Calculated properties

crystal  system  functional  remark  result
acidic hydrolysis of Si(OH)F2-OH at the Si-O bond by H3O⁺ in aqueous solution  3 further explicit waters, etchant at 1 mol/L, associative path  PBE0-D3(BJ)/SMD//B3LYP-D4  this method missed its lab check; in ωB97M-V/SMD it lies below a neighboring minimum, so is no barrier from that side; probably too high, as the hydronium must stay beside the bond  Gibbs energy of the second transition state relative to the separated reactants (H transfer, 25 °C) 52.4 kJ/mol; Gibbs energy of the third transition state relative to the separated reactants (H transfer, 25 °C) 52.8 kJ/mol
acid attack by aqueous H3O⁺ on the silicon nitride model cluster SiF3-N(SiH3)2 with hydrolysis of its Si–N bond  3 further explicit waters, etchant at 1 mol/L, associative path  DLPNO-CCSD(T)/CBS//B3LYP-D4 plus ωB97M-V/SMD solvation  this method missed its lab check; in ωB97M-V/SMD it lies below a neighboring minimum, so is no barrier from that side  Gibbs energy of the second transition state relative to the separated reactants (2 H transfers, 25 °C) 70.5 kJ/mol
Nb-O bond breaking by H3PO4(aq) in Nb2O5 modeled as a NbO(OH)2-ONbO(OH)2 cluster  3 further explicit waters, etchant at 1 mol/L, a path on which the metal first binds the new group  ωB97M-V/SMD//B3LYP-D4  this method missed its lab check; in ωB97M-V/SMD it lies below a neighboring minimum, so is no barrier from that side; includes the metal's uptake of water; the metal may hold too few waters; forms with a further bridge, which can be much lower, were left out  Gibbs energy of the second transition state relative to the separated reactants (H transfer, 25 °C) -9.2 kJ/mol; Gibbs energy of the fourth transition state relative to the separated reactants (Nb-O breaks, 25 °C) -5.5 kJ/mol
the aqueous oxidation of the In-P bond of InCl2(H2O)-PH2 (a cluster model of InP) by Br2  3 further explicit waters, etchant at 1 mol/L, multistep oxidation  ωB97M-V/SMD//B3LYP-D4  this method missed its lab check; the vibrations don't confirm a saddle; includes the metal's uptake of water; the metal may hold too few waters  Gibbs energy of the second transition state relative to the separated reactants (In-P breaks, 25 °C) -150.1 kJ/mol
aqueous cleavage of the Si-O bond of Si(CH(CH3)2)(OH)2-OSiH3 (a cluster model of a low-k film or a silane's monolayer) by water (helped by H3PO4)  3 further explicit waters, etchant at 1 mol/L, associative path  LC-ωPBE-D3(BJ)/SMD//B3LYP-D4  this method missed its lab check; in ωB97M-V/SMD it lies below a neighboring minimum, so is no barrier from that side  Gibbs energy of the second transition state relative to the separated reactants (Si-O breaks and H transfer, 25 °C) 89.8 kJ/mol
aqueous-phase reaction in which HO2⁻ oxidizes the Ge-Ge bond of the germanium model cluster GeF3-GeH3  3 further explicit waters, etchant at 1 mol/L, multistep oxidation  LC-ωPBE-D3(BJ)/SMD//B3LYP-D4  this method missed its lab check; in ωB97M-V/SMD it lies below a neighboring minimum, so is no barrier from that side  Gibbs energy of the second transition state relative to the separated reactants (Ge-O forms, 25 °C) -23.3 kJ/mol; Gibbs energy of the fourth transition state relative to the separated reactants (2 H transfers, 25 °C) 6.1 kJ/mol
aqueous SiH3-GeH3 + OH⁻ reaction (Si–Ge cleavage, SiGe cluster model)  3 further explicit waters, etchant at 1 mol/L, associative path  DLPNO-CCSD(T)/CBS//B3LYP-D4 plus ωB97M-V/SMD solvation  this method missed its lab check; no saddle was found, so a constrained structure stands in for it; in ωB97M-V/SMD it lies below a neighboring minimum, so is no barrier from that side  Gibbs energy of the second transition state relative to the separated reactants (Si-Ge breaks, 25 °C) 18.5 kJ/mol
oxidative reaction of CH3C(O)OOH with the Ge–Ge linkage of GeH(GeH3)(OH)–GeH3 (a molecular model of germanium) in aqueous medium  3 further explicit waters, etchant at 1 mol/L, multistep oxidation  PBE0-D3(BJ)/SMD//B3LYP-D4  this method missed its lab check; in ωB97M-V/SMD it lies below a neighboring minimum, so is no barrier from that side  Gibbs energy of the second transition state relative to the separated reactants (2 H transfers, 25 °C) 73.8 kJ/mol
the aqueous oxidation of the In-N bond of InCl2(H2O)-NH2 (a cluster model of InN) by H2O2  3 further explicit waters, etchant at 1 mol/L, multistep oxidation  ωB97M-V/C-PCM//B3LYP-D4  this method missed its lab check; probably too high, as this functional overestimates saddles with a long O-O bond; includes the metal's uptake of water; the metal may hold too few waters  Gibbs energy of the second transition state relative to the separated reactants (In-O forms, N-O forms, In-N breaks and O-O breaks, 25 °C) 123.3 kJ/mol
aqueous cleavage of the Si-O bond of Si(OH)-O at a corner of the prism Si6O9, on the edge between its two triangles, whose other corners bear H (a cluster model of SiO2) by water  3 further explicit waters, in pure water, associative path  PBE0-D3(BJ)/SMD//B3LYP-D4  this method missed its lab check; in ωB97M-V/SMD it lies below a neighboring minimum, so is no barrier from that side  Gibbs energy of the second transition state relative to the separated reactants (2 H transfers, 25 °C) 69.0 kJ/mol
the aqueous oxidation of the Ge-Si bond of Ge(SiH3)3-SiH3 (a cluster model of SiGe) by HO2⁻  3 further explicit waters, etchant at 1 mol/L, multistep oxidation  PBE0-D3(BJ)/SMD//B3LYP-D4  this method missed its lab check; no saddle was found, so a constrained structure stands in for it  Gibbs energy of the second transition state relative to the separated reactants (Ge-Si breaks, 25 °C) 15.4 kJ/mol
aqueous wet-etch step in which two HF together break the Si-O bond of the SiO2 model Si(OSiH3)2(OH)-OSiH3  3 further explicit waters, etchant at 1 mol/L, its parts already together, associative path  r2SCAN-D4/SMD//B3LYP-D4  this method missed its lab check; in ωB97M-V/SMD it lies below a neighboring minimum, so is no barrier from that side  Gibbs energy of the second transition state relative to the separated reactants (H transfer, 25 °C) 42.8 kJ/mol; Gibbs energy of the third transition state relative to the separated reactants (Si-O breaks, 25 °C) 45.4 kJ/mol
aqueous Ge(GeH3)F2-H + HF2⁻ reaction (Ge–H scission in a cluster model of Ge)  3 further explicit waters, etchant at 1 mol/L, associative path  ωB97M-V/C-PCM//B3LYP-D4  this method missed its lab check; in ωB97M-V/SMD it lies below a neighboring minimum, so is no barrier from that side  Gibbs energy of the second transition state relative to the separated reactants (Ge-F forms and 2 H transfers, 25 °C) 56.9 kJ/mol
aqueous cleavage of the As-O bond of As(OH)2-OAs(OH)2 (a cluster model of the native oxide of a III-V compound of As) by water  3 further explicit waters, in pure water, associative path  ωB97M-V/C-PCM//B3LYP-D4  this method missed its lab check; no saddle was found, so a constrained structure stands in for it; in ωB97M-V/SMD it lies below a neighboring minimum, so is no barrier from that side  Gibbs energy of the second transition state relative to the separated reactants (As-O breaks, 25 °C) 89.0 kJ/mol
the aqueous cleavage of the B-F bond of [B(OH)F2-F]⁻ by water  3 further explicit waters, in pure water, dissociative path  LC-ωPBE-D3(BJ)/SMD//B3LYP-D4  this method missed its lab check; no saddle was found, so a constrained structure stands in for it; in ωB97M-V/SMD it lies below a neighboring minimum, so is no barrier from that side  Gibbs energy of the second transition state relative to the separated reactants (B-O forms and H transfer, 25 °C) 86.7 kJ/mol
aqueous cleavage of the Si-Si bond of SiH-Si at a corner of a ten-atom cage cut from silicon and capped with H, as on a (111) face (a cluster model of silicon) by F⁻  3 further explicit waters, etchant at 1 mol/L, associative path  ωB97M-V/SMD//B3LYP-D4  this method missed its lab check; no saddle was found, so a constrained structure stands in for it  Gibbs energy of the second transition state relative to the separated reactants (Si-Si breaks, 25 °C) 100.7 kJ/mol; Gibbs energy of the third transition state relative to the separated reactants (Si-O forms, 25 °C) 100.7 kJ/mol
the aqueous cleavage of the Sn-O bond of Sn(OH)3-OSn(OH)3 (a cluster model of SnO2) by H3PO4  3 further explicit waters, etchant at 1 mol/L, a path on which the metal first binds the new group  LC-ωPBE-D3(BJ)/SMD//B3LYP-D4  this method missed its lab check; in ωB97M-V/SMD it lies below a neighboring minimum, so is no barrier from that side; includes the metal's uptake of water; the metal may hold too few waters; forms with a further bridge, which can be much lower, were left out  Gibbs energy of the second transition state relative to the separated reactants (2 H transfers, 25 °C) -49.9 kJ/mol; Gibbs energy of the third transition state relative to the separated reactants (Sn-O breaks, 25 °C) -58.4 kJ/mol
aqueous cleavage of the Si-O bond of Si(OSi(OH)3)2(OH)-OSi(OH)3 (a cluster model of SiO2) by HF  3 further explicit waters, etchant at 1 mol/L, associative path  r2SCAN-D4/SMD//B3LYP-D4  this method missed its lab check; in ωB97M-V/SMD it lies below a neighboring minimum, so is no barrier from that side  Gibbs energy of the second transition state relative to the separated reactants (Si-O breaks and H transfer, 25 °C) 41.2 kJ/mol
the aqueous cleavage of the Si-N bond of Si(NH2)2-NH in the ring Si(NH2)2NH(SiH2NH) (a cluster model of silicon nitride) by HF2⁻  3 further explicit waters, etchant at 1 mol/L, associative path  PBE0-D3(BJ)/SMD//B3LYP-D4  this method missed its lab check; in ωB97M-V/SMD it lies below a neighboring minimum, so is no barrier from that side  Gibbs energy of the second transition state relative to the separated reactants (Si-N breaks, 25 °C) -40.4 kJ/mol
NH3-aided reaction of Si(OH)3-NH2 (SiN cluster model) with liquid water to break the Si-N bond  3 further explicit waters, etchant at 1 mol/L, associative path  LC-ωPBE-D3(BJ)/SMD//B3LYP-D4  this method missed its lab check; in ωB97M-V/SMD it lies below a neighboring minimum, so is no barrier from that side  Gibbs energy of the second transition state relative to the separated reactants (H transfer, 25 °C) 6.8 kJ/mol
aqueous-phase B–O hydrolysis of the borosilicate glass model B(OH)2–OSi(OH)3 with H3O⁺ as the acid  no further explicit waters, etchant at 1 mol/L, associative path  r2SCAN-D4/SMD//B3LYP-D4  this method missed its lab check; in ωB97M-V/SMD it lies below a neighboring minimum, so is no barrier from that side; with so few waters the separated reactants lie too high, so the etchant seems too reactive  Gibbs energy of the second transition state relative to the separated reactants (B-O breaks, 25 °C) 50.0 kJ/mol
the aqueous cleavage of the Si-O bond of Si(OH)3-OAl(OH)2(H2O) (a cluster model of a silicate of Al) by water (helped by H3PO4)  3 further explicit waters, etchant at 1 mol/L, associative path  ωB97M-V/SMD//B3LYP-D4  this method missed its lab check; in ωB97M-V/SMD it lies below a neighboring minimum, so is no barrier from that side; includes the metal's uptake of water; the metal may hold too few waters; forms with a further bridge, which can be much lower, were left out  Gibbs energy of the second transition state relative to the separated reactants (H transfer, 25 °C) 48.2 kJ/mol
aqueous-phase Si–O bond scission in the SiO2 cluster model Si(OH)3-OSi(OH)3 by HF in the presence of H3PO4  3 further explicit waters, etchant at 1 mol/L, its parts already together, associative path  LC-ωPBE-D3(BJ)/SMD//B3LYP-D4  this method missed its lab check; in ωB97M-V/SMD it lies below a neighboring minimum, so is no barrier from that side  Gibbs energy of the second transition state relative to the separated reactants (H transfer, 25 °C) 32.6 kJ/mol
aqueous oxidation of the Si-H bond of Si(OSiH3)3-H (a cluster model of silicon's native oxide) by HO2⁻  3 further explicit waters, etchant at 1 mol/L, multistep oxidation  ωB97M-V/SMD//B3LYP-D4  this method missed its lab check; probably too high, as this functional overestimates saddles with a long O-O bond  Gibbs energy of the second transition state relative to the separated reactants (H-O forms, Si-H breaks, O-O breaks and H transfer, 25 °C) 64.9 kJ/mol
splitting of the Si–Br bond in Si(SiH3)3–Br (a cluster mimicking Si after halogen-based etching) on reaction with HF under aqueous conditions  1 further explicit water, etchant at 1 mol/L, associative path  LC-ωPBE-D3(BJ)/SMD//B3LYP-D4  this method missed its lab check; no saddle was found, so a constrained structure stands in for it  Gibbs energy of the second transition state relative to the separated reactants (Si-Br breaks, 25 °C) 95.5 kJ/mol
splitting of the Si–Br bond in Si(SiH3)3–Br (a cluster mimicking Si after halogen-based etching) on reaction with H3PO4 under aqueous conditions  3 further explicit waters, etchant at 1 mol/L, associative path  PBE0-D3(BJ)/SMD//B3LYP-D4  this method missed its lab check; no saddle was found, so a constrained structure stands in for it  Gibbs energy of the second transition state relative to the separated reactants (Si-Br breaks, 25 °C) 54.2 kJ/mol
aqueous cleavage of the Si-N bond of Si(OH)-NH at a corner of the cage Si4(NH)6, whose other corners bear H (a cluster model of silicon nitride) by acid hydrolysis with H3O⁺  3 further explicit waters, etchant at 1 mol/L, associative path  ωB97M-V/SMD//B3LYP-D4  this method missed its lab check; in ωB97M-V/SMD it lies below a neighboring minimum, so is no barrier from that side  Gibbs energy of the second transition state relative to the separated reactants (Si-N breaks and H transfer, 25 °C) -11.5 kJ/mol
cleavage of the Si–N bond of the silicon nitride cluster model Si(NH2)(OH)2-N(SiH3)2 by HF in aqueous solution  3 further explicit waters, etchant at 1 mol/L, associative path  PBE0-D3(BJ)/SMD//B3LYP-D4  this method missed its lab check; in ωB97M-V/SMD it lies below a neighboring minimum, so is no barrier from that side  Gibbs energy of the second transition state relative to the separated reactants (H transfer, 25 °C) 33.6 kJ/mol; Gibbs energy of the third transition state relative to the separated reactants (2 H transfers, 25 °C) 37.6 kJ/mol
F⁻ attack on a Si(NH2)3-NHCH3 cluster representing SiCN with Si–N bond rupture in aqueous medium  3 further explicit waters, etchant at 1 mol/L, associative path  r2SCAN-D4/SMD//B3LYP-D4  this method missed its lab check; in ωB97M-V/SMD it lies below a neighboring minimum, so is no barrier from that side  Gibbs energy of the second transition state relative to the separated reactants (H transfer, 25 °C) 33.4 kJ/mol
cleavage of the Si–N bond of the silicon nitride cluster model Si(NH2)3-N(SiH3)2 by H2SO4 in aqueous solution  3 further explicit waters, etchant at 1 mol/L, its parts already together, associative path  ωB97M-V/C-PCM//B3LYP-D4  this method missed its lab check; in ωB97M-V/SMD it lies below a neighboring minimum, so is no barrier from that side  Gibbs energy of the second transition state relative to the separated reactants (H transfer, 25 °C) -47.2 kJ/mol
aqueous Si(OSiH3)(OH)2-OSiH3 + HF2⁻ reaction (Si–O cleavage, SiO2 cluster model)  3 further explicit waters, etchant at 1 mol/L, associative path  LC-ωPBE-D3(BJ)/SMD//B3LYP-D4  this method missed its lab check; in ωB97M-V/SMD it lies below a neighboring minimum, so is no barrier from that side; the vibrations don't confirm a saddle  Gibbs energy of the second transition state relative to the separated reactants (H transfer, 25 °C) 39.4 kJ/mol
aqueous cleavage of the Si-N bond of Si(OSi(OH)3)(OH)2-NHSiH3 (a cluster model of nitride with silica on it) by acid hydrolysis with H3O⁺  3 further explicit waters, etchant at 1 mol/L, associative path  r2SCAN-D4/SMD//B3LYP-D4  this method missed its lab check; in ωB97M-V/SMD it lies below a neighboring minimum, so is no barrier from that side  Gibbs energy of the second transition state relative to the separated reactants (H transfer, 25 °C) 17.7 kJ/mol